First-principles data

formula  symmetry  system  method  density of states within about 0.4 eV of the Fermi level [states/eV per atom]
LaYGa2Al2  #164  neutral point defect La_{i}, 24 atoms per supercell  DFT-HSE06  0.324